Simulation summary

4H-carborundum, Cl incorporated on the C sublattice next to Sc incorporated on the Si sublattice, 4H polytype, charge +1, spin 1/2, on the quasi-cubic site of C and the quasi-cubic site of Si, about Cs symmetry, nucleus: C with 4 Si at 1.87 to 1.89 Å, 4.37 Å from the atom with the most spin, mean of 2 alike by HSE06 hybrid DFT -> isotropic ¹³C hyperfine coupling a 36.0 MHz, axial ¹³C hyperfine coupling b (A∥ = a + 2b) 1.25 MHz, net spin on the atom (in its Voronoi cell) 0.016 electrons, net s spin on the atom (in its PAW sphere) 0.005 electrons, net p spin on the atom (in its PAW sphere) 0.006 electrons
diamond (carbon), Ge at a substitutional site next to N at a substitutional site, charge 0, spin 1/2, about Cs symmetry, nucleus: C with 4 C at 1.54 to 1.55 Å, 2.52 Å from the atom with the most spin, mean of 2 alike by DD-PBE0 on HSE06 geometries -> isotropic ¹³C hyperfine coupling a 11.9 MHz, axial ¹³C hyperfine coupling b (A∥ = a + 2b) 1.20 MHz, net spin on the atom (in its Voronoi cell) 0.009 electrons